Calculations on BiScCa2O6(010) surface (P2_1/c) (8.6 Å film) with HSE06 yield a conduction band minimum below the vacuum level of 4.3 eV.
With PBEsol, we obtain for the Ag_Cu defect in CuAu6V (Pmmm) (1 in 4) a substitution energy of -0.2 eV.
With MVS, we obtain for Br substituting for Cl in CrFCl2 (Immm) (1 in 16) a cell spin magnetic moment of 0.000 Bohr magnetons and a maximum local spin moment of 2.923 Bohr magnetons.
Calculations on the Hf_Zr defect in Ta2ZrSi2 (P4/mbm) (1 in 6) with HSE06 (remark: doubtful: it includes the strain energy of another functional's geometry) yield a substitution energy of 0.0 eV.
With r²SCAN+D3(BJ), we obtain for the Rh_Ti defect in ordered Zr0.5Ti0.5Se2 (P2/m) (25% Rh) a cell length a of 6.092 angstrom, a cell parameter along the b axis of 3.665 angstrom, a lattice constant c of 6.244 angstrom, an avg. dopant–NN distance (6 neighbors) of 2.562 angstrom and a per-atom volume change ΔV/V0 of -1.877 %.
Calculations on a neutral O interstitial in Co2Pt2Ni3 (C2/m) (28-atom cell) with r2SCAN yield a largest displacement magnitude among host-lattice atoms of 0.378 angstrom.
With r²SCAN+rVV10, we obtain for the Zr_Ti defect in CuCo3TaTi (R3m) (1 in 4) a substitution energy of 0.1 eV.
Calculations on the neutral V_Cu defect (next to 8 Al and 3 Co) in Al6Cu2CoRu (P3m1) (30-atom cell) with LDA yield an average DOS within approximately ±0.4 eV of the Fermi level of 0.390 states/eV per atom.
Calculations on Y2Sc2InN5 (C2) with OFR2 (remark: doubtful: it includes the strain energy of another functional's geometry) yield an enthalpy of formation of -1.6 eV atom⁻¹.
Calculations on a (10-10) slab of In2PdLa3Mg3 (about 13 Å thick (on the ordered crystal's own axes), with Al for the outermost In) with PBEsol yield an average distance from each atom to its closest neighbor of 2.955 angstrom, a thickness between the outermost atoms of 11.46 angstrom and a substituent–host nearest-neighbor distance in the film of 2.907 angstrom.
Calculations on SnInI3 (C2/m) with r2SCAN yield an atomic volume of 42 Å3/atom.
With r2SCAN, we obtain for the Au_Ni defect in NiHfSi2 (P4/nmm) (1 in 8) a substitution energy of 1.6 eV.
Calculations on Zr5C4N(010) surface (Immm) (4.6 Å film) with HSE06 yield a calculated band gap of 0.0 eV.
Calculations on Ba3SrSn2O8 (Amm2) with HSE06 yield a density of 6.422 g/cm^3, an average distance from each atom to its closest neighbor of 2.209 angstrom, a cell length a of 5.842 angstrom, a cell parameter along the b axis of 5.842 angstrom, a lattice constant c of 13.11 angstrom and a Ba–neighbour distance averaged over the 9 closest atoms of 2.849 angstrom.
Calculations on the Hf_Zr defect (site 3 of 3) in RuZr5 (P4/mmm) (1 in 20) with optB86b-vdW (remark: doubtful: it includes the strain energy of another functional's geometry) yield a substitution energy of 0.1 eV.
Calculations on MgSc3In2 (P-3m1) with PET-OMAD-S (machine-learned potential) yield an enthalpy of formation of -0.4 eV atom⁻¹.
Calculations on ZnCaBa (P4/mmm) with N12 (remark: doubtful: it includes the strain energy of another functional's geometry) yield an enthalpy of formation of 0.0 eV atom⁻¹.
With r²SCAN+D3(BJ)-ATM, we obtain for the Cd_Ga defect in AlGaMgO4 (C2/m) (1 in 6) a calculated widest DOS gap near the Fermi level EF of 3.926 eV and a calculated E_LUMO − E_HOMO of 0.027 eV.
With HSE06, we obtain for CSi3 (Cmme) an average DOS within approximately ±0.4 eV of the Fermi level of 0.071 states/eV per atom.
With HISS, we obtain for a (110) slab of In4Eu (about 9 Å thick) an average DOS within approximately ±0.2 eV of the Fermi level of 0.369 states/eV per atom, a spin polarisation of the electronic states near the Fermi level of -3.79 % and a maximum local spin moment of 7.047 Bohr magnetons.
With mTASK, we obtain for TlRbI2 (R-3m) an electron effective mass m* of 0.67 m_e.
Calculations on GaInSc4N2(11-20) surface (P-6m2) (4.8 Å film) with r2SCAN yield an average DOS within approximately ±0.2 eV of the Fermi level of 0.710 states/eV per atom.
With HISS, we obtain for Ti6CN5 (P-3m1) an average DOS within approximately ±0.4 eV of the Fermi level of 0.281 states/eV per atom.
Calculations on the neutral V_Ru defect (site 2 of 2) in Ru (R-3m) (36-atom cell, from the pure elements) with EAM (force field) yield a defect formation energy of 1.9 eV.
Calculations on GaAl3Hg4Co4Rh4 (P-43m) with MACE-MPA-0 (machine-learned potential) yield a vt (polycrystal) of 1.764 km s⁻¹ and an elastic-constant Debye temperature TD of 241.3 K.
Calculations on a neutral H interstitial in Mg4RhCu3 (P4/mmm) (32-atom cell) with r2SCAN yield an average DOS within approximately ±0.4 eV of the Fermi level of 0.362 states/eV per atom.
With PBEsol, we obtain for the (11-20) surface of Mg2Ag3In (P-3m1) (7.0 Å film) a surface energy per unit area of 0.9 J m⁻².
Experiment gives NbB2 (AlB2 type, P6/mmm) a band gap of 0 eV (a metal, no gap). With HISS, we obtain for NbB2 (P6_3/mmc) a calculated band gap of 0.0 eV.
Calculations on Pt5Sc (P6/mmm) with r2SCAN yield an atomic volume of 18 Å3/atom.
With HSE06, we obtain for Zr2N2O(010) surface (C2/m) (6.4 Å film) an E_vac − E_VBM of 4.9 eV.
Calculations on Pt2Ta(001) surface (I4/mmm) (8.4 Å film) with HSE06 yield a calculated band gap of 0.0 eV.
With PBEsol, we obtain for PdCoSb2 (P-3m1) an average DOS within approximately ±0.4 eV of the Fermi level of 0.601 states/eV per atom.